Computed values

Compound & Space group & Case & Theory & Remark & Result \\
\hline
Pt2Cu2AsPS4 & Cm & at 12 GPa & r2SCAN+SOC & - & mean atomic volume 15.7 Å³/atom \\
cubic Au$_3$Cr & Pm-3m & - & r²SCAN & without LO-TO splitting & highest Γ-point phonon frequency 178 cm-1 \\